Simulation summary

Bi1 N2 Y2 [I4/mmm, no. 139]
functional: DFT-PBEsol
remark: without LO-TO splitting
top zone-centre optical mode: 551 1/cm

Al1 As3 Ga3 Sb1 [P3m1, no. 156]
functional: DFT-PBEsol
remark: without LO-TO splitting
top zone-centre optical mode: 352 1/cm

HfPdAuAl [F-43m]
functional: DFT-PBEsol
remark: without LO-TO splitting
top zone-centre optical mode: 219 1/cm

Ga1 Lu2 N6 Sc3 [Pm, no. 6]
functional: PET-OMAD-S (machine-learned potential)
remark: without LO-TO splitting
top zone-centre optical mode: 643 1/cm